Task: estimate the r²SCAN result for CaTi(BO3)2 (space group No. 148) (temp. 600 K).
Answer: lattice thermal conductivity along the a axis 5.3 W m⁻¹ K⁻¹, κ_ph ∥ b 5.3 W m⁻¹ K⁻¹ and lattice thermal conductivity along the c axis 3.1 W m⁻¹ K⁻¹

Task: estimate the r²SCAN result for NdTaO4 (space group C2/c).
Answer: band center of the strongest IR absorption 555 cm-1, I_IR of the strongest band 1366 km/mol, total infrared absorption intensity 5991 km/mol and highest longitudinal-optic (LO) polar mode frequency 831 cm-1

Task: estimate the r²SCAN result for SiPN3 (space group No. 9) (remark: signs depend on the cell's orientation).
Answer: piezoelectric stress coefficient e11 0.01 C m⁻², piezoelectric stress coefficient e12 -0.04 C m⁻², piezoelectric stress coefficient e13 0.01 C m⁻², piezoelectric stress coefficient e15 0.09 C m⁻², piezoelectric stress coefficient e24 -0.34 C m⁻² and piezoelectric stress coefficient e26 0.00 C m⁻²

Q: What does HSE06 + SOC give for p-type transport in BaSiN2 (space group No. 64)?
A: The highest power factor normalised by the relaxation time at 300 K with a Seebeck coefficient of magnitude no less than 100 microvolts per K is 13 ×10¹⁰ W/(m K² s).

Task: estimate the r²SCAN result for YZrN2 (yttrium zirconium nitride) (space group No. 166).
Answer: minimum zirconium–nitrogen bond distance d_min 2.30 Å and minimum yttrium–nitrogen bond distance d_min 2.42 Å

Task: estimate the r²SCAN result for 6H-ZnS (space group No. 186).
Answer: temperature coefficient of the valence band edge at 300 K (fixed lattice) 0.16 meV/K, zero-point shift ΔE_VBM without lattice expansion 53 meV and phonon-induced shift of the valence band top at T = 300 K in a fixed cell 86 meV

Task: estimate the r²SCAN result for Ba2Cu2ZrS5 (barium copper zirconium sulfide) (space group No. 12).
Answer: single-axis rms displacement u_rms (Ba, 298 K) 0.106 Å, single-axis rms displacement u_rms (Cu, 298 K) 0.114 Å, single-axis rms displacement u_rms (Zr, 298 K) 0.094 Å and single-axis rms displacement u_rms (S, 298 K) 0.092 Å

Task: estimate the r2SCAN + SOC result for ScHCl (space group No. 166) (remark: The undoped crystal's own electrons and holes change the coefficient by 10 μV/K or more up to 10²⁰ per cm³ at 300 K, up to 10²¹ at 600 K and up to 10²¹ at 900 K, and the second set's often at heavier doping and lower temperature too. Those values, of which some even have their sign reversed, hang on the overlap, and on giving electrons and holes the same relaxation time. r2SCAN can close a real gap. HSE06 gives these bands no gap).
Answer: intrinsic conductivity normalised by the relaxation time τ at 300 K 38 ×10¹⁸ per Ω m s, intrinsic conductivity normalised by the relaxation time τ at 600 K 40 ×10¹⁸ per Ω m s and intrinsic conductivity normalised by the relaxation time τ at 900 K 42 ×10¹⁸ per Ω m s

Task: estimate the r²SCAN result for CuHg2InS4 (copper mercury indium sulfide) (space group No. 31) (remark: without LO-TO splitting).
Answer: ω_max(Γ) 315 cm-1

Task: estimate the HSE06 + SOC result for negative charge carriers (e⁻) in Pb3GeO5 (space group No. 4).
Answer: Seebeck coefficient (1e+18 cm⁻³ doping, 900 K) -629 uV/K, Seebeck coefficient (1e+19 cm⁻³ doping, 900 K) -431 uV/K, Seebeck coefficient (1e+20 cm⁻³ doping, 900 K) -240 uV/K and Seebeck coefficient (1e+21 cm⁻³ doping, 900 K) -90 uV/K

Task: estimate the r2SCAN+rVV10 result for CaSc2Se4 (calcium scandium selenide) (space group No. 10) (temp. 300 K).
Answer: κ-weighted median phonon group velocity for transport along the most conductive direction 1.8 km/s and median relaxation time of heat-carrying phonons along the highest-κ direction 10 ps

Task: estimate the HSE result for CrHPO3·2H2O (space group No. 19).
Answer: high-frequency dielectric constant 2.51, RI 1.59, optical birefringence 0.007, sub-bandgap reflectance 0.051 and clamped-ion polarisability 9.32 Å³ per formula unit